DFT results

Y₆Ir₂In (Immm) by r²SCAN => density of states at the Fermi level 0.70 per eV per atom